Computed values

1. CuPt-ordered In2PAs in R3m, #160, +1% uniaxial strain along [0001], other dimensions held: PBE+D3(BJ) (remark: without LO-TO splitting) ω_max(Γ) 298 1/cm
2. LaMn3Si2 in P6/mmm, #191, spins ferromagnetic: DFT (LDA) magnetic moment per atom 0.93 μB per atom
3. KNaI2 in R-3m, #166: DFT-PBEsol bulk modulus K 14 GPa
4. In2TeSe in R3m, #160, -4.5% biaxial strain in the (0001) plane: DFT (LDA) electron band mass 0.07 mₑ